First-principles data

Within EAM (force field), the (100) surface plane of Fe4Co3 [#139] (thickness t = 7.0 Å) is found to have a surface energy of 1.9 J/m².
Within PBEsol+DMFT, substitutional Sn on the Sb site in Mn2Ni9Sb [#123] (1 in every 4 substituted) is found to have a largest lasting moment of a d shell in the paramagnet of 3.402 μB and a largest instantaneous moment of a d shell of 3.593 μB.
MgCd3Hf4Pt6 [#6] was studied in DFT (PBEsol) (remark: doubtful: it relaxed to a cell whose proportions differ from the given one's by over 8%), where its energy of formation equals -0.7 eV per atom.
Within r2SCAN+D3(BJ), the (110) surface of Cs3Au2Br [P4/mmm] (8.9 Å film) (remark: doubtful: it includes the strain energy of another functional's geometry) is found to have a surface energy of 0.2 J/m².
Within r2SCAN meta-GGA, the (110) surface plane of Cs2NbBr2I4 [#12] (thickness t = 20.4 Å) is found to have a density of states within about 0.2 eV of the Fermi level of 1.099 states/eV per atom.
Within SCAN, the (11-20) surface plane of MgBe2P2 [#164] (thickness t = 12.7 Å) is found to have an electron affinity of 3.8 eV.
A neutral Bi vacancy defect in BiSBr [#11] (24 atoms per supercell, pure elements as reference) was studied in MACE-MPA-0+D3(BJ) (machine-learned potential), where its defect formation energy equals 3.0 eV.
Within MS1, neutral Ar in an interstitial position in Rh2CoAl4 [#123] (28 atoms per supercell, pure elements as reference) (remark: doubtful: it includes the strain energy of another functional's geometry) is found to have a defect formation energy of 6.0 eV.
Substitutional Ge on the P site in TiP2O6F2 [#147] (1 in every 6 substituted) was studied in rVV10 (remark: doubtful: the moment doesn't fit the electron count, so bands are partly filled on this k-mesh), where its calculated widest gap near the Fermi level equals 2.507 eV and its calculated gap between filled and empty levels equals 0.000 eV.
WSe3O12 [#148] was studied in EV93, where its mean electronic relative permittivity equals 6.981 and its long-wavelength refractive index (mean over directions) equals 2.642.
Within DFT (PBEsol), substitutional In on the Au site (site 2 of 3) in Ca2Au4AgAl3 [#21] (1 in every 12 substituted) is found to have a density of states within about 0.4 eV of the Fermi level of 0.418 states/eV per atom.
ScHfAu4 [#123] was studied in DFT (PBEsol), where its energy of formation equals -0.8 eV per atom.
Within HSE06 hybrid DFT, K4GaBr5 [#79] is found to have a calculated widest gap near the Fermi level of 4.332 eV and a calculated gap between filled and empty levels of 4.332 eV.
Ag2SiSTe2 [Cmc21] was studied in PET-MAD-S 1.6 (machine-learned potential), where its volume equals 27 Å³ per atom.
Mg2Zn3S2O3 [#1] was studied in r2SCAN meta-GGA, where its energy of formation equals -1.7 eV per atom.
The (100) surface of WMnNi2 [I4/mmm] (5.3 Å film) was studied in DFT (PBEsol), where its calculated band gap equals 0.0 eV.
The (010) surface plane of Ag3Zn3Ga2 [#12] (thickness t = 6.8 Å) was studied in HSE06 hybrid DFT, where its density of states within about 0.2 eV of the Fermi level equals 0.223 states/eV per atom.
Within WC, BaLaZr2N5 [P4/mmm] is found to have a calculated band gap of 0.0 eV.
Within rev-vdW-DF2, substitutional Te on the Pb site in B1 PbSe (1 in every 16 substituted) (remark: doubtful) is found to have a substitution energy of 1.8 eV.
The (110) surface plane of In3Se2S2 [#12] (thickness t = 11.1 Å) was studied in HSE06 hybrid DFT, where its density of states within about 0.2 eV of the Fermi level equals 0.227 states/eV per atom.
Within DFT (PBEsol), the (001) surface plane of Ti6TaCo5 [#71] (thickness t = 12.6 Å) is found to have a surface energy of 2.2 J/m².
Ca2MgAg4Al3 [#115] was studied in MS-PBEl (remark: doubtful: it includes the strain energy of another functional's geometry), where its energy of formation equals -0.3 eV per atom.
Within HSE06 hybrid DFT, a neutral Sn-on-Sb antisite in Pd2Sn4Sb [R-3m] (28-atom cell) is found to have a density of states within about 0.4 eV of the Fermi level of 0.391 states/eV per atom.
A neutral Ga vacancy defect (next to 3 As and 1 Sb) in Ga6P2AsSb3 [#156] (36-site supercell) was studied in r2SCAN meta-GGA, where its mean outward shift of the defect site's first shell of neighbours equals -0.186 Å and its largest shift of a host atom equals 0.391 Å.